Relaxed structures from a DFT study of SiH4 adsorbed on Mo(110) precovered with 2.3 acac per nm²

They can include metastable forms and reference structures, such as a clean host or a free molecule. Learned potentials proposed many of the starting structures, and made any amorphous part.

A slab (C20H32Mo100O8Si), relaxed in rev-vdW-DF2 with the first 50 atoms held:
161
Lattice="13.6343 0 0 -4.5448 12.8545 0 0 0 27.5" pbc="T T F"
Mo 0 0 6
Mo 2.727 0 6
Mo 5.454 0 6
Mo 8.181 0 6
Mo 10.907 0 6
Mo -0.909 2.571 6
Mo 1.818 2.571 6
Mo 4.545 2.571 6
Mo 7.272 2.571 6
Mo 9.998 2.571 6
Mo -1.818 5.142 6
Mo 0.909 5.142 6
Mo 3.636 5.142 6
Mo 6.363 5.142 6
Mo 9.089 5.142 6
Mo -2.727 7.713 6
Mo 0 7.713 6
Mo 2.727 7.713 6
Mo 5.454 7.713 6
Mo 8.181 7.713 6
Mo -3.636 10.284 6
Mo -0.909 10.284 6
Mo 1.818 10.284 6
Mo 4.545 10.284 6
Mo 7.272 10.284 6
Mo 0.909 1.286 8.226
Mo 3.636 1.286 8.226
Mo 6.363 1.286 8.226
Mo 9.089 1.286 8.226
Mo 11.816 1.286 8.226
Mo 0 3.856 8.226
Mo 2.727 3.856 8.226
Mo 5.454 3.856 8.226
Mo 8.181 3.856 8.226
Mo 10.907 3.856 8.226
Mo -0.909 6.427 8.226
Mo 1.818 6.427 8.226
Mo 4.545 6.427 8.226
Mo 7.272 6.427 8.226
Mo 9.999 6.427 8.226
Mo -1.818 8.998 8.226
Mo 0.909 8.998 8.226
Mo 3.636 8.998 8.226
Mo 6.363 8.998 8.226
Mo 9.089 8.998 8.226
Mo -2.727 11.569 8.226
Mo 0 11.569 8.226
Mo 2.727 11.569 8.226
Mo 5.454 11.569 8.226
Mo 8.181 11.569 8.226
Mo 0.01 0.008 10.449
Mo 8.208 0.002 10.423
Mo 4.529 2.536 10.42
Mo -0.896 2.573 10.414
Mo 7.298 2.588 10.444
Mo 3.649 5.133 10.425
Mo 6.36 5.139 10.404
Mo -1.789 5.156 10.426
Mo 5.452 7.706 10.439
Mo 8.159 7.708 10.39
Mo -1.814 12.851 10.45
Mo 1.796 2.583 10.489
Mo 10.002 2.565 10.48
Mo 0.92 5.137 10.512
Mo 9.107 5.144 10.453
Mo -0.003 7.708 10.478
Mo 2.746 7.71 10.455
Mo 10.889 7.714 10.469
Mo -3.63 10.275 10.472
Mo -0.926 10.261 10.456
Mo 1.828 10.271 10.479
Mo 4.555 10.279 10.482
Mo 7.264 10.276 10.475
Mo 0.935 12.837 10.454
Mo 6.35 12.85 10.498
Mo 6.388 1.189 12.602
Mo 3.618 1.265 12.563
Mo 11.895 1.312 12.623
Mo 5.486 3.817 12.582
Mo 10.872 3.822 12.61
Mo -1.005 6.4 12.633
Mo 7.331 6.37 12.56
Mo 10.026 6.391 12.586
Mo 4.523 6.49 12.622
Mo 0.869 9.008 12.613
Mo 6.364 9.019 12.633
Mo 0.024 11.527 12.626
Mo -2.741 11.601 12.632
Mo 8.283 11.617 12.583
Mo 0.988 1.318 12.68
Mo 9.04 1.267 12.684
Mo -0.095 3.843 12.676
Mo 8.121 3.786 12.653
Mo 2.812 3.863 12.708
Mo 1.801 6.335 12.682
Mo 3.597 8.923 12.68
Mo 9.045 8.94 12.666
Mo -1.778 9.056 12.694
Mo 2.819 11.542 12.662
Mo 5.581 11.642 12.758
H 4.176 2.963 13.676
O 4.956 0.368 14.05
O 9.938 0.296 14.335
O 8.754 2.707 14.321
O 0.747 2.781 14.311
O -0.378 5.279 14.288
O 2.274 9.015 14.319
O -2.404 10.291 14.332
O 6.435 10.315 14.287
H 7.314 6.342 14.429
Si 5.96 5.371 14.458
H 4.7 6.546 14.485
C 8.844 10.182 14.476
C 1.574 11.27 14.464
C 1.685 12.739 14.538
C 9.985 3.33 14.624
C 7.54 9.517 14.642
C 2.681 10.324 14.641
H 8.888 11.306 14.645
C 11.128 0.957 14.705
C 11.142 2.424 14.655
C 0.877 5.838 14.663
C 10.125 9.488 14.658
H 0.553 10.858 14.726
C 1.91 3.415 14.76
C 1.962 4.856 14.798
H 12.001 2.835 15.198
H 2.816 5.23 15.371
H 2.798 1.585 15.495
H 9.088 5.07 15.536
H 0.041 7.627 15.539
H 6.62 1.725 15.592
C 9.88 4.335 15.75
H -2.148 8.22 15.708
C 6.708 0.64 15.752
C 2.644 2.627 15.817
C 0.734 6.815 15.808
H 9.813 7.667 15.818
H 6.194 8.255 15.753
C 10.446 8.561 15.809
H 4.361 9.586 15.752
C 3.596 10.369 15.838
H 7.285 12.083 15.793
C 11.817 0.321 15.889
H 7.769 0.427 15.94
H 10.833 4.871 15.869
C 7.195 8.694 15.864
H 4.116 11.333 15.915
H 12.847 0.692 15.988
H 3.625 3.071 16.034
H 5.982 5.194 15.952
H 7.901 7.875 16.028
H 1.703 7.271 16.053
H 6.115 0.355 16.64
H 2.047 2.618 16.748
H 9.637 3.827 16.702
H 0.344 6.293 16.702
H 11.268 0.571 16.816
H 10.341 9.082 16.779
H 7.197 9.342 16.76
H 3.018 10.198 16.765

A slab (C20H32Mo100O8Si), relaxed in rev-vdW-DF2 with the first 50 atoms held:
161
Lattice="13.6343 0 0 -4.5448 12.8545 0 0 0 27.5" pbc="T T F"
Mo 0 0 6
Mo 2.727 0 6
Mo 5.454 0 6
Mo 8.181 0 6
Mo 10.907 0 6
Mo -0.909 2.571 6
Mo 1.818 2.571 6
Mo 4.545 2.571 6
Mo 7.272 2.571 6
Mo 9.998 2.571 6
Mo -1.818 5.142 6
Mo 0.909 5.142 6
Mo 3.636 5.142 6
Mo 6.363 5.142 6
Mo 9.089 5.142 6
Mo -2.727 7.713 6
Mo 0 7.713 6
Mo 2.727 7.713 6
Mo 5.454 7.713 6
Mo 8.181 7.713 6
Mo -3.636 10.284 6
Mo -0.909 10.284 6
Mo 1.818 10.284 6
Mo 4.545 10.284 6
Mo 7.272 10.284 6
Mo 0.909 1.286 8.226
Mo 3.636 1.286 8.226
Mo 6.363 1.286 8.226
Mo 9.089 1.286 8.226
Mo 11.816 1.286 8.226
Mo 0 3.856 8.226
Mo 2.727 3.856 8.226
Mo 5.454 3.856 8.226
Mo 8.181 3.856 8.226
Mo 10.907 3.856 8.226
Mo -0.909 6.427 8.226
Mo 1.818 6.427 8.226
Mo 4.545 6.427 8.226
Mo 7.272 6.427 8.226
Mo 9.999 6.427 8.226
Mo -1.818 8.998 8.226
Mo 0.909 8.998 8.226
Mo 3.636 8.998 8.226
Mo 6.363 8.998 8.226
Mo 9.089 8.998 8.226
Mo -2.727 11.569 8.226
Mo 0 11.569 8.226
Mo 2.727 11.569 8.226
Mo 5.454 11.569 8.226
Mo 8.181 11.569 8.226
Mo 0.007 0.006 10.449
Mo 8.209 0.003 10.425
Mo 4.536 2.541 10.427
Mo -0.895 2.568 10.412
Mo 7.3 2.589 10.439
Mo 3.651 5.143 10.43
Mo 6.359 5.14 10.402
Mo -1.785 5.15 10.424
Mo 5.448 7.708 10.442
Mo 8.157 7.706 10.393
Mo 2.737 0.003 10.456
Mo 1.798 2.574 10.474
Mo 10.012 2.566 10.479
Mo 0.919 5.123 10.486
Mo 9.113 5.141 10.46
Mo -0.005 7.7 10.479
Mo 2.733 7.705 10.477
Mo 10.875 7.718 10.458
Mo -3.633 10.28 10.47
Mo -0.927 10.26 10.46
Mo 1.827 10.269 10.481
Mo 4.552 10.275 10.485
Mo 7.26 10.274 10.475
Mo 0.935 12.838 10.46
Mo 6.348 12.848 10.501
Mo 6.38 1.195 12.608
Mo 3.625 1.291 12.568
Mo 11.902 1.323 12.634
Mo 5.482 3.806 12.595
Mo 8.14 3.792 12.628
Mo 10.902 3.833 12.63
Mo 7.33 6.379 12.571
Mo 10.038 6.394 12.591
Mo -1.008 6.474 12.585
Mo 4.511 6.495 12.615
Mo 0.872 9.001 12.623
Mo 6.359 9.022 12.635
Mo 0.02 11.52 12.63
Mo -2.746 11.602 12.641
Mo 8.28 11.613 12.582
Mo 0.975 1.317 12.667
Mo 9.045 1.273 12.675
Mo -0.065 3.834 12.676
Mo 2.85 3.812 12.664
Mo 1.804 6.298 12.718
Mo 3.585 8.918 12.7
Mo 9.043 8.934 12.666
Mo -1.787 9.062 12.698
Mo 2.815 11.546 12.66
Mo 5.573 11.646 12.758
O 4.948 0.385 14.045
O 0.064 5.424 14.076
O 9.927 0.296 14.336
O 0.747 2.748 14.326
O 8.762 2.719 14.307
H 5.018 3.856 14.339
O 2.269 9.039 14.338
O -2.411 10.291 14.339
O 6.43 10.322 14.286
H 7.324 6.451 14.401
Si 6.003 5.374 14.45
H 4.669 6.446 14.487
C 8.837 10.178 14.478
C 1.569 11.294 14.468
C 1.677 12.763 14.54
C 9.994 3.33 14.63
C 7.531 9.521 14.649
H 8.885 11.303 14.64
C 11.119 0.947 14.71
C 11.142 2.412 14.67
C 1.997 3.246 14.734
C 10.118 9.483 14.658
C 2.675 10.35 14.65
H 0.547 10.881 14.726
C 1.249 5.771 14.775
C 2.183 4.662 14.881
H 12.001 2.809 15.223
H 2.729 1.295 15.341
H 3.086 4.923 15.441
H 9.107 5.079 15.533
H 6.62 1.755 15.585
H 0.413 7.56 15.624
C 2.693 2.331 15.717
H -2.151 8.21 15.694
C 6.694 0.67 15.753
C 9.872 4.321 15.766
H 9.807 7.659 15.812
H 6.185 8.257 15.758
C 10.443 8.552 15.804
H 4.359 9.621 15.763
C 3.593 10.404 15.845
H 7.269 12.065 15.793
C 11.806 0.302 15.891
H 3.72 2.663 15.916
H 10.831 4.836 15.933
H 6.105 5.223 15.939
C 1.042 6.71 15.927
C 7.181 8.707 15.875
H 4.112 11.369 15.913
H 7.75 0.447 15.954
H 12.838 0.669 15.99
H 7.895 7.898 16.054
H 2.009 7.11 16.261
H 6.087 0.399 16.637
H 2.129 2.326 16.67
H 9.58 3.806 16.702
H 11.258 0.551 16.819
H 0.56 6.187 16.774
H 10.345 9.07 16.776
H 7.165 9.364 16.765
H 3.017 10.239 16.775

A slab (C20H32Mo100O8Si), relaxed in rev-vdW-DF2 with the first 50 atoms held:
161
Lattice="13.6343 0 0 -4.5448 12.8545 0 0 0 27.5" pbc="T T F"
Mo 0 0 6
Mo 2.727 0 6
Mo 5.454 0 6
Mo 8.181 0 6
Mo 10.907 0 6
Mo -0.909 2.571 6
Mo 1.818 2.571 6
Mo 4.545 2.571 6
Mo 7.272 2.571 6
Mo 9.998 2.571 6
Mo -1.818 5.142 6
Mo 0.909 5.142 6
Mo 3.636 5.142 6
Mo 6.363 5.142 6
Mo 9.089 5.142 6
Mo -2.727 7.713 6
Mo 0 7.713 6
Mo 2.727 7.713 6
Mo 5.454 7.713 6
Mo 8.181 7.713 6
Mo -3.636 10.284 6
Mo -0.909 10.284 6
Mo 1.818 10.284 6
Mo 4.545 10.284 6
Mo 7.272 10.284 6
Mo 0.909 1.286 8.226
Mo 3.636 1.286 8.226
Mo 6.363 1.286 8.226
Mo 9.089 1.286 8.226
Mo 11.816 1.286 8.226
Mo 0 3.856 8.226
Mo 2.727 3.856 8.226
Mo 5.454 3.856 8.226
Mo 8.181 3.856 8.226
Mo 10.907 3.856 8.226
Mo -0.909 6.427 8.226
Mo 1.818 6.427 8.226
Mo 4.545 6.427 8.226
Mo 7.272 6.427 8.226
Mo 9.999 6.427 8.226
Mo -1.818 8.998 8.226
Mo 0.909 8.998 8.226
Mo 3.636 8.998 8.226
Mo 6.363 8.998 8.226
Mo 9.089 8.998 8.226
Mo -2.727 11.569 8.226
Mo 0 11.569 8.226
Mo 2.727 11.569 8.226
Mo 5.454 11.569 8.226
Mo 8.181 11.569 8.226
Mo 0.01 0.008 10.449
Mo 8.209 0.002 10.423
Mo 4.53 2.535 10.419
Mo -0.896 2.573 10.414
Mo 7.299 2.588 10.445
Mo 3.649 5.133 10.424
Mo 6.36 5.139 10.404
Mo -1.789 5.156 10.426
Mo 5.452 7.706 10.439
Mo 8.159 7.708 10.39
Mo -1.813 12.85 10.45
Mo 1.796 2.582 10.488
Mo 10.002 2.565 10.48
Mo 0.92 5.138 10.512
Mo 9.107 5.144 10.453
Mo -0.002 7.708 10.477
Mo 2.746 7.71 10.455
Mo 10.89 7.713 10.469
Mo -3.63 10.275 10.472
Mo -0.926 10.26 10.456
Mo 1.828 10.271 10.479
Mo 4.556 10.279 10.482
Mo 7.264 10.276 10.475
Mo 0.935 12.837 10.454
Mo 6.35 12.85 10.499
Mo 6.388 1.188 12.602
Mo 3.619 1.266 12.563
Mo 11.895 1.312 12.623
Mo 5.486 3.818 12.581
Mo 10.872 3.822 12.61
Mo -1.003 6.4 12.633
Mo 7.331 6.37 12.56
Mo 10.027 6.391 12.585
Mo 4.524 6.491 12.623
Mo 0.87 9.008 12.613
Mo 6.365 9.019 12.634
Mo 0.024 11.527 12.627
Mo -2.74 11.6 12.632
Mo 8.283 11.616 12.583
Mo 0.987 1.318 12.679
Mo 9.04 1.266 12.684
Mo -0.094 3.843 12.675
Mo 8.121 3.786 12.653
Mo 2.812 3.863 12.706
Mo 1.803 6.336 12.682
Mo 3.597 8.924 12.681
Mo 9.046 8.939 12.666
Mo -1.777 9.056 12.693
Mo 2.82 11.543 12.662
Mo 5.581 11.642 12.757
H 4.173 2.963 13.675
O 4.953 0.366 14.05
O 9.939 0.296 14.335
O 8.754 2.706 14.321
O 0.744 2.779 14.311
O -0.376 5.279 14.29
O 2.275 9.015 14.319
O -2.403 10.289 14.332
O 6.436 10.317 14.287
H 7.314 6.344 14.429
Si 5.96 5.37 14.458
H 4.698 6.546 14.485
C 8.845 10.181 14.477
C 1.574 11.27 14.464
C 1.684 12.74 14.537
C 9.984 3.33 14.624
C 7.541 9.517 14.643
C 2.681 10.325 14.641
H 8.89 11.305 14.646
C 11.129 0.957 14.705
C 11.142 2.424 14.654
C 0.881 5.836 14.663
C 10.126 9.486 14.656
H 0.553 10.858 14.726
C 1.908 3.411 14.759
C 1.964 4.852 14.795
H 12.001 2.836 15.197
H 2.819 5.224 15.368
H 2.79 1.578 15.492
H 9.089 5.073 15.531
H 0.048 7.622 15.55
H 6.616 1.728 15.593
C 9.879 4.337 15.748
H -2.148 8.21 15.7
H 4.365 9.592 15.749
C 6.704 0.642 15.754
C 2.641 2.62 15.815
C 0.743 6.809 15.811
H 9.81 7.664 15.813
H 6.194 8.256 15.754
C 10.447 8.555 15.805
C 3.596 10.371 15.837
H 7.287 12.085 15.795
C 11.817 0.323 15.89
H 7.763 0.43 15.945
H 10.833 4.87 15.87
C 7.194 8.696 15.866
H 4.111 11.337 15.916
H 12.847 0.695 15.989
H 3.624 3.06 16.031
H 5.98 5.195 15.952
H 7.901 7.879 16.033
H 1.713 7.265 16.052
H 6.106 0.359 16.639
H 2.045 2.613 16.746
H 9.632 3.83 16.7
H 0.358 6.284 16.706
H 11.267 0.572 16.817
H 10.348 9.075 16.776
H 7.193 9.347 16.761
H 3.019 10.194 16.764

A slab (C20H32Mo100O8Si), relaxed in rev-vdW-DF2 with the first 50 atoms held:
161
Lattice="13.6343 0 0 -4.5448 12.8545 0 0 0 27.5" pbc="T T F"
Mo 0 0 6
Mo 2.727 0 6
Mo 5.454 0 6
Mo 8.181 0 6
Mo 10.907 0 6
Mo -0.909 2.571 6
Mo 1.818 2.571 6
Mo 4.545 2.571 6
Mo 7.272 2.571 6
Mo 9.998 2.571 6
Mo -1.818 5.142 6
Mo 0.909 5.142 6
Mo 3.636 5.142 6
Mo 6.363 5.142 6
Mo 9.089 5.142 6
Mo -2.727 7.713 6
Mo 0 7.713 6
Mo 2.727 7.713 6
Mo 5.454 7.713 6
Mo 8.181 7.713 6
Mo -3.636 10.284 6
Mo -0.909 10.284 6
Mo 1.818 10.284 6
Mo 4.545 10.284 6
Mo 7.272 10.284 6
Mo 0.909 1.286 8.226
Mo 3.636 1.286 8.226
Mo 6.363 1.286 8.226
Mo 9.089 1.286 8.226
Mo 11.816 1.286 8.226
Mo 0 3.856 8.226
Mo 2.727 3.856 8.226
Mo 5.454 3.856 8.226
Mo 8.181 3.856 8.226
Mo 10.907 3.856 8.226
Mo -0.909 6.427 8.226
Mo 1.818 6.427 8.226
Mo 4.545 6.427 8.226
Mo 7.272 6.427 8.226
Mo 9.999 6.427 8.226
Mo -1.818 8.998 8.226
Mo 0.909 8.998 8.226
Mo 3.636 8.998 8.226
Mo 6.363 8.998 8.226
Mo 9.089 8.998 8.226
Mo -2.727 11.569 8.226
Mo 0 11.569 8.226
Mo 2.727 11.569 8.226
Mo 5.454 11.569 8.226
Mo 8.181 11.569 8.226
Mo 4.555 2.557 10.409
Mo 6.362 5.137 10.41
Mo 11.813 5.135 10.426
Mo 5.464 7.696 10.417
Mo 8.205 7.738 10.424
Mo -3.617 10.274 10.448
Mo -0.892 10.295 10.449
Mo 1.816 10.274 10.45
Mo -1.797 12.837 10.431
Mo 3.634 12.828 10.429
Mo 6.372 12.846 10.424
Mo -0.91 2.588 10.485
Mo 1.818 2.575 10.457
Mo 7.277 2.561 10.457
Mo 10.001 2.579 10.488
Mo 0.901 5.138 10.462
Mo 3.625 5.121 10.463
Mo 9.074 5.118 10.454
Mo -2.713 7.7 10.463
Mo 0.013 7.707 10.478
Mo 2.739 7.684 10.453
Mo 4.555 10.278 10.502
Mo 7.266 10.305 10.49
Mo 0.93 12.85 10.475
Mo -4.532 12.853 10.457
Mo 6.382 1.243 12.612
Mo 11.863 1.226 12.617
Mo 0.916 1.276 12.604
Mo 3.631 1.331 12.61
Mo 9.096 1.333 12.603
Mo 5.482 3.811 12.575
Mo 2.675 3.866 12.584
Mo 4.489 6.435 12.63
Mo 7.308 6.406 12.594
Mo 10.102 6.46 12.611
Mo 0.952 8.975 12.617
Mo 9.123 9.018 12.562
Mo 3.712 9.053 12.641
Mo 5.479 11.671 12.646
Mo 0.01 3.745 12.676
Mo 8.212 3.935 12.675
Mo 10.899 3.939 12.662
Mo -0.849 6.432 12.653
Mo 1.861 6.42 12.719
Mo 6.381 8.925 12.703
Mo -1.699 9.051 12.705
Mo 0.098 11.463 12.717
Mo 8.188 11.497 12.689
Mo -2.781 11.594 12.651
Mo 2.809 11.576 12.681
H 7.693 7.946 13.668
O 4.833 0.32 14.111
O 10.438 8.105 14.076
O -1.39 10.849 14.171
O 12.173 3.408 14.269
O 9.476 3.719 14.327
O 6.724 11.207 14.315
O 4.048 11.628 14.348
H 5.352 3.876 14.437
O 1.403 7.653 14.363
C 2.426 0.268 14.541
Si 5.992 5.423 14.468
H 4.486 6.265 14.488
C -2.326 7.017 14.523
C -0.963 7.609 14.521
C 10.564 1.57 14.643
C 9.315 2.349 14.618
C 0.288 6.821 14.623
C 3.832 10.261 14.627
C 3.716 0.971 14.709
C 11.941 2.077 14.681
C 5.06 9.431 14.685
C 6.443 9.901 14.729
C -2.377 11.684 14.75
H 1.628 0.857 15.026
H -0.889 8.629 14.954
H 10.471 0.622 15.185
H 4.922 8.523 15.279
H 7.381 2.604 15.542
H 9.681 6.019 15.546
H 8.386 9.526 15.585
H 1.926 10.61 15.582
H 0.191 2.025 15.72
C 8.336 2.096 15.744
H 1.521 5.397 15.661
C 10.729 6.304 15.723
H 8.145 1.018 15.849
H 4.924 2.368 15.804
H -0.224 5.095 15.829
C 0.539 5.883 15.781
C 2.867 10.072 15.778
C 12.789 1.683 15.864
C 4.023 1.754 15.945
H 11.286 5.38 15.922
H 2.629 9.009 15.919
C 7.326 9.422 15.852
H -3.191 10.076 15.908
H 12.778 0.594 16.008
H 6.161 5.454 15.963
C -2.97 11.147 16.015
H 7.131 8.365 16.081
H 3.184 2.425 16.184
H -3.902 11.674 16.259
H 10.779 6.959 16.613
H 8.739 2.481 16.701
H 0.54 6.442 16.736
H 3.315 10.473 16.706
H 4.186 1.081 16.808
H 12.403 2.16 16.785
H 7.13 10.022 16.761
H -2.268 11.277 16.861

A slab (C20H32Mo100O8Si), relaxed in rev-vdW-DF2 with the first 50 atoms held:
161
Lattice="13.6343 0 0 -4.5448 12.8545 0 0 0 27.5" pbc="T T F"
Mo 0 0 6
Mo 2.727 0 6
Mo 5.454 0 6
Mo 8.181 0 6
Mo 10.907 0 6
Mo -0.909 2.571 6
Mo 1.818 2.571 6
Mo 4.545 2.571 6
Mo 7.272 2.571 6
Mo 9.998 2.571 6
Mo -1.818 5.142 6
Mo 0.909 5.142 6
Mo 3.636 5.142 6
Mo 6.363 5.142 6
Mo 9.089 5.142 6
Mo -2.727 7.713 6
Mo 0 7.713 6
Mo 2.727 7.713 6
Mo 5.454 7.713 6
Mo 8.181 7.713 6
Mo -3.636 10.284 6
Mo -0.909 10.284 6
Mo 1.818 10.284 6
Mo 4.545 10.284 6
Mo 7.272 10.284 6
Mo 0.909 1.286 8.226
Mo 3.636 1.286 8.226
Mo 6.363 1.286 8.226
Mo 9.089 1.286 8.226
Mo 11.816 1.286 8.226
Mo 0 3.856 8.226
Mo 2.727 3.856 8.226
Mo 5.454 3.856 8.226
Mo 8.181 3.856 8.226
Mo 10.907 3.856 8.226
Mo -0.909 6.427 8.226
Mo 1.818 6.427 8.226
Mo 4.545 6.427 8.226
Mo 7.272 6.427 8.226
Mo 9.999 6.427 8.226
Mo -1.818 8.998 8.226
Mo 0.909 8.998 8.226
Mo 3.636 8.998 8.226
Mo 6.363 8.998 8.226
Mo 9.089 8.998 8.226
Mo -2.727 11.569 8.226
Mo 0 11.569 8.226
Mo 2.727 11.569 8.226
Mo 5.454 11.569 8.226
Mo 8.181 11.569 8.226
Mo 5.481 0.028 10.423
Mo 8.193 0.011 10.408
Mo 9.089 5.139 10.444
Mo -1.807 5.155 10.411
Mo 0.918 5.152 10.443
Mo 6.369 5.154 10.406
Mo -0.012 7.714 10.436
Mo 5.456 7.684 10.409
Mo 10.895 7.712 10.423
Mo -3.605 10.313 10.429
Mo -4.519 12.853 10.446
Mo 2.765 0.003 10.459
Mo 10.019 2.549 10.493
Mo 1.8 2.556 10.469
Mo 4.514 2.584 10.5
Mo 7.281 2.577 10.455
Mo 12.714 2.56 10.497
Mo 3.626 5.119 10.506
Mo 2.729 7.707 10.478
Mo 8.155 7.724 10.479
Mo -0.902 10.289 10.485
Mo 1.8 10.297 10.469
Mo 4.538 10.281 10.462
Mo 7.269 10.269 10.478
Mo 6.356 12.835 10.457
Mo 6.422 1.285 12.538
Mo -0.917 6.441 12.544
Mo 0.902 1.177 12.608
Mo 8.135 3.913 12.579
Mo 1.72 6.385 12.639
Mo 10.033 6.396 12.572
Mo 3.645 8.937 12.564
Mo -1.83 8.977 12.621
Mo 9.136 8.977 12.597
Mo 5.387 11.541 12.598
Mo -2.74 11.572 12.648
Mo 2.736 11.569 12.64
Mo 11.833 1.17 12.684
Mo 9.1 1.302 12.656
Mo 3.69 1.369 12.664
Mo -0.058 3.841 12.666
Mo 2.617 3.827 12.705
Mo 5.575 3.891 12.681
Mo 10.868 3.966 12.687
Mo 4.536 6.379 12.663
Mo 7.316 6.452 12.654
Mo 0.862 8.948 12.666
Mo 6.195 8.925 12.704
Mo 8.172 11.485 12.652
Mo 0.048 11.673 12.701
O 2.388 9.905 14.046
O -0.361 1.52 14.25
O 10.52 1.75 14.232
O 3.57 2.806 14.303
O 2.446 5.321 14.286
O 7.153 7.875 14.283
O -2.215 10.339 14.317
O 6.037 10.422 14.25
C 0.155 10.359 14.476
C 8.364 8.517 14.633
C 1.51 10.935 14.557
C -1.086 11.114 14.637
C -0.271 2.866 14.685
C 10.718 3.073 14.695
C 4.763 3.45 14.697
C 3.69 5.866 14.678
H 0.084 9.245 14.709
C 8.384 9.972 14.707
C 7.291 10.94 14.662
C 12.086 3.573 14.763
C 4.78 4.904 14.785
H 9.268 10.34 15.238
H -1.484 4.503 15.338
H 5.641 5.283 15.345
H 9.322 6.701 15.302
H 5.76 1.651 15.358
H 8.701 3.299 15.418
H 2.812 7.653 15.516
H 1.642 2.559 15.641
C 9.166 7.739 15.649
H 3.111 11.904 15.645
H 6.388 12.65 15.621
C 5.528 2.663 15.733
H -2.312 12.557 15.652
C 9.735 3.463 15.768
C 3.565 6.896 15.779
H 10.148 8.203 15.812
C 2.081 11.555 15.813
C 7.169 11.903 15.819
C -1.351 12.041 15.799
C 0.674 3.035 15.851
H 4.526 7.408 15.936
H -0.574 12.81 15.893
H 6.476 3.156 15.986
H 0.862 4.102 16.04
H 9.844 4.522 16.036
H 8.115 12.443 15.969
H 1.478 12.413 16.132
H 8.624 7.697 16.613
H 2.09 10.81 16.63
H 4.923 2.564 16.655
H 9.897 2.849 16.675
H 3.265 6.412 16.728
H 6.915 11.355 16.747
H -1.397 11.467 16.745
H 0.238 2.582 16.761
H 9.736 10.482 17.743
H 0.679 0.053 17.96
Si -3.933 11.62 18.706
H 8.439 11.565 19.495
H -2.765 11.521 19.627
